{"formula": "non-crystalline In–Ga–Zn oxide with [In]:[Ga]:[Zn] = 3:1:2", "case": "Zn atom (bonded to 4 O; 3.99 Å from the defect) at interstitial H (charge -1; as a hydroxyl; nearest metals Zn at 2.4 Å, Zn at 2.5 Å, Ga at 2.9 Å, Ga at 3.2 Å and In at 3.3 Å)", "xc": "r2SCAN", "remark": "not checked against measurements; a learned potential made the glass; it may ionize in a larger cell; metals trap two of the electrons, and in HSE06 such forms are almost never as stable as charge +1; includes a lasting rearrangement of the glass; without the cell's charged background, about 0.2 eV higher per unit of positive charge; with the core hole its sign may differ", "initial-state zinc 1s core-electron binding energy minus its mean value in the film without defects [eV]": 0.36, "Zn 1s binding energy shift in the initial-state approximation, relative to the same atom without the defect [eV]": -0.06}
{"formula": "MgF2(110)", "case": "ligand transfer F* + SiCl(CH3)3 → Cl* + SiF(CH3)3, which hands Cl to a top Mg atom (originally bonded to 5 F), 1.58 nm² cell", "xc": "HSE06-D3(BJ)//r2SCAN+rVV10", "remark": "not checked against measurements", "adsorption energy of the unreacted molecule (negative = exothermic) [eV]": -1.09, "reaction energy from the separated reactants to the adsorbed products, before desorption [eV]": -0.74}
{"formula": "organosilicate glass (SiCOH) in porous form (methyl:Si = 2:3, cell formula Si₂₇C₁₈O₄₅H₅₄)", "case": "one NO molecule, at one cell's lowest site, centred 3.07 Å from the nearest atom of the undisturbed glass, closest contact O to H 2.78 Å, at rest", "xc": "r2SCAN+rVV10", "remark": "the glass is a bond-switching model; the search can miss sites where the gas takes an electron or reacts", "highest harmonic vibrational wavenumber of the guest in the rigid glass [cm-1]": 2000, "2nd highest harmonic eigenfrequency of the guest with the glass immobilised [cm-1]": 80, "3rd largest harmonic wavenumber of the guest species with the host immobilized [cm-1]": 70, "4th highest harmonic normal-mode frequency of the gas species with the glass network fixed [cm-1]": 50, "5th highest harmonic normal-mode frequency of the gas species with the glass network fixed [cm-1]": 40}
{"formula": "the aqueous cleavage of the Si-O bond of SiH(GeH3)2-OH (a cluster model of SiGe) by OH⁻", "case": "3 further explicit waters, etchant at 1 mol/L, associative path", "xc": "ωB97M-V/C-PCM//B3LYP-D4", "remark": "this method missed its lab check", "Gibbs free energy of the reactant complex relative to the separated reactants at 25 °C [kJ/mol]": -19.7, "G(TS1) − G(separated reactants) for Si–O formation at 25 °C [kJ/mol]": 29.9, "Gibbs free energy change for forming the intermediate adduct from the separated reactants at 25 °C [kJ/mol]": -10.9, "ΔG(TS2, Si–O cleavage + H transfer) vs. separated reactants at 25 °C [kJ/mol]": 32.1, "G_rel of the product complex (25 °C, reference: infinitely separated reactants) [kJ/mol]": -18.9}